Simulation summary

Q: What does DFT (r2SCAN) give for ordered Hf<sub>0.5</sub>Ti<sub>0.5</sub>Ta<sub>7</sub> (Cmmm, orthorhombic)?
A: The ε″ (interband, 0.5 eV) is 105, the ε″ (interband, 0.75 eV) is 33, the ε″ (interband, 1 eV) is 17, the ε″ (interband, 1.25 eV) is 12, the ε″ (interband, 1.5 eV) is 8.8 and the ε″ (interband, 2 eV) is 6.1.

Q: What does DFT (r2SCAN) give for ZrPd<sub>6</sub>Zn<sub>5</sub> (Cmmm, orthorhombic) (remark: metallic, and in good metals electrons carry most of the heat)?
A: The B/G is 3.01, the longitudinal wave velocity is 4.78 km s⁻¹, the transverse speed of sound is 2.29 km s⁻¹, the mean sound velocity v<sub>m</sub> is 2.58 km s⁻¹, the T<sub>D</sub> is 313 K and the amorphous limit of the lattice thermal conductivity is 0.87 W m⁻¹ K⁻¹.

Task: estimate the DFT (r2SCAN) result for Ge<sub>3</sub>O<sub>4</sub> (Pbam, orthorhombic).
Answer: effective mass of electrons 0.76 m₀

Task: estimate the r2SCAN+U result for KPu2SnCl8 (P2/m).
Answer: average K Bader charge 0.86 e, average Pu Bader charge 1.86 e, average Sn Bader charge 1.38 e and average Cl Bader charge -0.75 e

Q: What does DFT (r2SCAN) give for CoBe<sub>3</sub> (I4/mmm, tetragonal)?
A: The Co 3d PDOS at E<sub>F</sub> (states/eV/Co atom) is 0.13.

Q: What does r2SCAN+rVV10 give for ZrI<sub>2</sub>Br (Cmcm, orthorhombic)?
A: The ΔH<sub>f</sub> is -1.3 eV atom⁻¹.

Q: What does DFT (r2SCAN) give for TiNbSnC (P-3m1, trigonal)?
A: The magnitude of the Nb quadrupole coupling constant is 17.5 MHz, the highest Nb NQR frequency is 2.92 MHz, the principal component of the electric field gradient at the tin site is -27.7 ×10²¹ V/m² and the η of the EFG at Sn is 0.00.

Q: What does DFT (r2SCAN) give for ZnBe<sub>2</sub>Se<sub>3</sub> (Cc, monoclinic)?
A: The effective mass of electrons along the crystallographic b axis is 0.28 m₀, the effective electron mass at 35° to the a* axis is 0.33 m₀ and the m<sub>e</sub>* (35° from [001]) is 0.80 m₀.

Task: estimate the r2SCAN+rVV10 result for CsKReS4 (P21/m).
Answer: (ρλ)_max (worst transport axis) 239 ×10⁻¹⁶ Ω m² and spin polarization of the current 100 %

Task: estimate the DFT (r2SCAN) result for MnGaGe (P4/nmm, tetragonal).
Answer: ħω_p (intraband, unscreened) 4.60 eV, lowest bare plasma energy over all polarisations 4.55 eV, energy of the lowest plasmon mode 15.89 eV, solar absorptance of an opaque sample 43 %, VLT (10 nm film) 23 % and hyperbolic spectral bandwidth Δ(ħω) 0.00 eV

Q: What does r2SCAN+rVV10 give for KMnNpTe<sub>3</sub> (P2<sub>1</sub>/m, monoclinic)?
A: The effective mass of electrons along the crystallographic b axis is 1.6 m₀ and the m<sub>e</sub>* (2° from [001]) is 3.3 m₀.

Q: What does DFT (r2SCAN) give for AuPb3 (I-42m)?
A: The elastic modulus c<sub>11</sub> is 65.7 GPa, the elastic modulus c<sub>12</sub> is 51.3 GPa, the elastic modulus c<sub>13</sub> is 45.3 GPa, the elastic modulus c<sub>33</sub> is 68.6 GPa, the elastic modulus c<sub>44</sub> is 12.3 GPa and the elastic modulus c<sub>66</sub> is 18.2 GPa.

Task: estimate the DFT (r2SCAN) result for ZrMnNi (Amm2, orthorhombic).
Answer: ΔH<sub>f</sub> -0.3 eV atom⁻¹

Q: What does DFT (r2SCAN) give for Zr6Ir7Ga16 (Fm-3m)?
A: The shortest Ir–Ga bond length is 2.53 Å and the shortest Zr–Ga bond length is 2.75 Å.

Task: estimate the DFT (r2SCAN) result for MnRuRhSb (F-43m).
Answer: reflectance at a wavelength of 450 nm 46 %, reflectance at a wavelength of 550 nm 43 %, reflectance at a wavelength of 633 nm 47 % and reflectance at a wavelength of 650 nm 47 %

Task: estimate the DFT (r2SCAN) result for ZrNbCo (Ima2).
Answer: ΔH<sub>f</sub> -0.1 eV atom⁻¹

Q: What does r2SCAN+U give for Tl<sub>2</sub>PbNiF<sub>6</sub> (Pmmn, orthorhombic)?
A: The mean atomic volume is 17 Å^3/atom.

Task: estimate the r2SCAN+rVV10 result for Cs<sub>8</sub>Br<sub>3</sub>Cl<sub>4</sub>F (C2/m, monoclinic).
Answer: m<sub>h</sub>* (11° from c) 17 m₀ and hole effective mass along b 45 m₀

Q: What does DFT (r2SCAN) give for Sr<sub>2</sub>Rh<sub>4</sub>SnGe<sub>3</sub> (P-4m2, tetragonal)?
A: The mean atomic volume is 19 Å^3/atom.

Task: estimate the DFT (r2SCAN) result for RhPdSb4 (P21/c).
Answer: average Rh Bader charge -0.62 e, average Pd Bader charge -0.53 e and average Sb Bader charge 0.29 e

Task: estimate the r2SCAN+rVV10 result for FeNbTe<sub>2</sub> (Pmna, orthorhombic).
Answer: 5p-projected electron count per Te site in the occupied bands 4.3 and centre of gravity of the occupied Te 5p states with respect to the Fermi energy -3.54 eV

Q: What does DFT (r2SCAN) give for ScRu<sub>2</sub>In (Fm-3m, cubic)?
A: The net spin moment is 0.1 μB/atom.

Q: What does hybrid DFT (HSE06) give for CoRuIr2O8 (Cmmm)?
A: The calculated band gap is 0.5 eV.

Task: estimate the r2SCAN+rVV10 shifted to the HSE06 gap result for EuIn<sub>2</sub>Se<sub>2</sub>S<sub>2</sub> (Cccm, orthorhombic).
Answer: refractive index n<sub>a</sub> at 589 nm 2.82, real part of the refractive index for E ∥ b at 589 nm 2.53 and real part of the refractive index for E ∥ c at 589 nm 2.72